DFT results

LiGe<sub>3</sub>P<sub>3</sub> (space group Pmc2<sub>1</sub>) by HSE06@PBE => computed band gap 1.30 eV